- Ti3Te4 (space group C2/m), +1% biaxial strain in the (001) plane: PBE volume 24.6 Å³/atom